Simulation summary

Formula  Symmetry  Theory  Result
ScPd$_{2}$ZnGa$_{2}$  P$\bar{3}$m1  DFT (r2SCAN)  interband ε2 (0.5 eV) 95; interband ε2 (0.75 eV) 40; interband ε2 (1 eV) 26; interband ε2 (1.25 eV) 17; interband ε2 (1.5 eV) 21; interband ε2 (2 eV) 11
C$_{12}$H$_{16}$Cl$_{2}$N$_{2}$Si  P$\bar{1}$  r2SCAN+rVV10  mean Bader charge (N) -1.51 e; mean Bader charge (H) -0.02 e; mean Bader charge (Si) 2.93 e; mean Bader charge (C) 0.16 e; mean Bader charge (Cl) -0.78 e
V$_{2}$WCr  P4/mmm  DFT (r2SCAN)  mean Bader basin volume (V) 10.9 Å³; mean Bader basin volume (W) 18.9 Å³; mean Bader basin volume (Cr) 13.9 Å³
Fe5Co3  P4/mmm  DFT (r2SCAN)  states at the Fermi level 0.28 per eV per atom